Mn12Ge5 in I4/m by r2SCAN -> total magnetic moment per atom 0.87 μ_B/atom